Computed values

crystal	space group	system	theory	remark	result
YSc2InN4	I-4m2	(100) surface, 9.4 Å film	GGA-PBE	-	mean distance to the nearest neighbour 2.228 Å; distance between the film's outermost nuclei 7.194 Å; shortest distance between two atoms 2.153 Å
Li2GaPTe	-	(110)-cut slab, ~10 Å thick, indexed on the ordered crystal's axes, outermost Li replaced by Cu	GGA-PBEsol	-	mean distance to the nearest neighbour 2.441 Å; height between the outermost atoms 7.830 Å; distance from a replaced site to the nearest atom of the rest of the film 2.284 Å
MoSeTe	P63mc	sheet, 3 layers	rev-vdW-DF2	-	mean distance to the nearest neighbour 2.610 Å; height between the outermost atoms 17.03 Å; mean spacing of the layers 6.770 Å
ThCr2Si2-type BaNi2As2	-	(100) surface plane, film 4.1 angstroms in thickness	GGA-PBEsol	-	mean distance to the nearest neighbour 2.433 Å; distance between the film's outermost nuclei 3.010 Å; shortest distance between two atoms 2.263 Å
cubic InN	-	(110) surface plane, film 10.6 angstroms in thickness	GGA-PBEsol	-	mean distance to the nearest neighbour 2.120 Å; distance between the film's outermost nuclei 8.930 Å; shortest distance between two atoms 2.061 Å
Th2CoN3	Immm	(100) surface plane, film 7.0 angstroms in thickness	GGA-PBEsol	-	mean distance to the nearest neighbour 2.066 Å; distance between the film's outermost nuclei 5.196 Å; shortest distance between two atoms 1.876 Å
HfNbC2	P4/mmm	(110) surface plane, film 4.5 angstroms in thickness	r²SCAN	-	mean distance to the nearest neighbour 2.188 Å; distance between the film's outermost nuclei 2.273 Å; shortest distance between two atoms 2.132 Å
C14 HfCr2	-	(10-10) surface plane, film 8.6 angstroms in thickness	r²SCAN	-	mean distance to the nearest neighbour 2.488 Å; distance between the film's outermost nuclei 7.225 Å; shortest distance between two atoms 2.208 Å
FeCoNi2	Pmmm	(110) surface plane, film 8.0 angstroms in thickness	GGA-PBEsol	-	mean distance to the nearest neighbour 2.407 Å; distance between the film's outermost nuclei 6.023 Å; shortest distance between two atoms 2.375 Å
chalcopyrite ZnSiP2	I-42d	(110) surface plane, film 9.5 angstroms in thickness	r²SCAN	-	mean distance to the nearest neighbour 2.245 Å; distance between the film's outermost nuclei 8.388 Å; shortest distance between two atoms 2.131 Å
perovskite YCrO3	-	(100) surface plane, film 11.0 angstroms in thickness	GGA-PBEsol	not the ground state	mean distance to the nearest neighbour 1.985 Å; distance between the film's outermost nuclei 10.05 Å; shortest distance between two atoms 1.864 Å
HfTiGeSi3	C2	(100) surface plane, film 8.7 angstroms in thickness	GGA-PBE	-	mean distance to the nearest neighbour 2.564 Å; distance between the film's outermost nuclei 6.601 Å; shortest distance between two atoms 2.418 Å
Ga3Sn	-	(010)-cut slab, ~8 Å thick, indexed on the ordered crystal's axes, outermost Sn replaced by Zn	GGA-PBE	-	mean distance to the nearest neighbour 2.615 Å; height between the outermost atoms 5.366 Å; distance from a replaced site to the nearest atom of the rest of the film 2.603 Å
HfNbCN	R3m	(11-20) surface plane, film 9.6 angstroms in thickness	GGA-PBE	-	mean distance to the nearest neighbour 2.151 Å; distance between the film's outermost nuclei 8.003 Å; shortest distance between two atoms 2.084 Å
YAgSi	P-62m	(10-10) surface plane, film 18.0 angstroms in thickness	GGA-PBEsol	-	mean distance to the nearest neighbour 2.732 Å; distance between the film's outermost nuclei 16.93 Å; shortest distance between two atoms 2.624 Å
Ta2TiC3	Immm	(001) surface, 18.8 Å film	GGA-PBE	-	mean distance to the nearest neighbour 2.182 Å; distance between the film's outermost nuclei 17.25 Å; shortest distance between two atoms 2.092 Å
RhPt	R-3m	(11-20) surface plane, film 8.2 angstroms in thickness	GGA-PBEsol	-	mean distance to the nearest neighbour 2.621 Å; distance between the film's outermost nuclei 6.678 Å; shortest distance between two atoms 2.573 Å
NaSnN	P63mc	(11-20) surface plane, film 6.6 angstroms in thickness	GGA-PBEsol	-	mean distance to the nearest neighbour 2.151 Å; distance between the film's outermost nuclei 6.239 Å; shortest distance between two atoms 2.010 Å
PdSbTe	P213	(001) surface, 6.6 Å film	GGA-PBE	-	mean distance to the nearest neighbour 2.672 Å; distance between the film's outermost nuclei 5.174 Å; shortest distance between two atoms 2.615 Å
LuTaO4	Pc	(010) surface plane, film 10.2 angstroms in thickness	GGA-PBE	-	mean distance to the nearest neighbour 1.946 Å; shortest distance between two atoms 1.849 Å
wurtzite GaP	P63mc	(11-20) surface, 7.7 Å film	GGA-PBEsol	-	mean distance to the nearest neighbour 2.318 Å; distance between the film's outermost nuclei 6.124 Å; shortest distance between two atoms 2.296 Å
MgCd2ZnO4	P3m1	(11-20) surface, 6.8 Å film	GGA-PBEsol	-	mean distance to the nearest neighbour 1.998 Å; distance between the film's outermost nuclei 5.633 Å; shortest distance between two atoms 1.877 Å
breithauptite (NiSb)	P63/mmc	(10-10) surface, 6.8 Å film	GGA-PBEsol	-	mean distance to the nearest neighbour 2.505 Å; distance between the film's outermost nuclei 5.454 Å; shortest distance between two atoms 2.464 Å
Cd3Zn2S2Se3	Cm	(010) surface plane, film 6.2 angstroms in thickness	GGA-PBE	-	mean distance to the nearest neighbour 2.436 Å; distance between the film's outermost nuclei 4.682 Å; shortest distance between two atoms 2.276 Å